## Rb3LuNb2O8 [P-3m1]
DFT-r2SCAN results
energy of formation: -2.8 eV/atom

## ferrosoferric oxide [P21/m]
r²SCAN+U results
energy of formation: -1.6 eV/atom
lab value: Fe3O4 (Fd-3m): formation enthalpy -1118.4 kJ/mol

## GaZr2MoN5 [P1]
DFT-r2SCAN results
energy of formation: -1.2 eV/atom

## La5P3Te [Cm]
DFT-HSE06 results
energy of formation: -1.6 eV/atom

## RhZn3Sb3 [Pm]
r²SCAN+rVV10 results
energy of formation: -0.2 eV/atom

## MnTc3O8 [Cm], spin-paired calculation
DFT-r2SCAN results
energy of formation: -1.6 eV/atom

## AlB2-type chromium diboride [P6/mmm]
DFT-PBEsol results
energy of formation: -0.4 eV/atom
lab value: formation enthalpy -125.4 kJ/mol, or -0.43323 eV/atom (298 K)

## strontium manganate(VI) [I41/a]
DFT-r2SCAN results
energy of formation: -2.2 eV/atom

## Sb2B3N3Te3 [P321]
DFT-r2SCAN results
energy of formation: -0.8 eV/atom

## NiAs-type palladium monoantimonide
r²SCAN+rVV10 results
energy of formation: -0.4 eV/atom

## Zn3AlAs3 [P42/nmc]
r²SCAN+rVV10 results
energy of formation: -0.3 eV/atom

## ZrMnAu2 [P4/nmm]
DFT-r2SCAN results
energy of formation: -0.4 eV/atom

## Ba2NiPdO5 [P4/nmm]
r²SCAN+U results
energy of formation: -1.7 eV/atom

## Ba2O(O2) [I41/amd]
DFT-r2SCAN results
energy of formation: -2.4 eV/atom

## W6B [Fmmm]
DFT-r2SCAN results
energy of formation: 0.1 eV/atom

## K8MnGa4Al3O16(OH)4 [P1]
DFT-r2SCAN results
energy of formation: -2.0 eV/atom

## LuSc3O6 [R-3]
DFT-r2SCAN results
energy of formation: -3.8 eV/atom

## Co3Ag3Sb4 [C2/m]
r²SCAN+rVV10 results
energy of formation: 0.0 eV/atom

## LuAg3Br6 [P2/c]
r²SCAN+rVV10 results
energy of formation: -1.1 eV/atom

## BaCaSi [Pnma]
DFT-r2SCAN results
energy of formation: -0.5 eV/atom

## CuAl2PN4 [Pmn21]
DFT-r2SCAN results
energy of formation: -1.0 eV/atom

## AlRuVO5 [P21/c]
r²SCAN+U results
energy of formation: -2.3 eV/atom

## BaBe2N2 [I4/mcm]
SCAN results
energy of formation: -1.2 eV/atom

## Ti2VMoTe5 [P21/m]
r²SCAN+rVV10 results
energy of formation: -0.6 eV/atom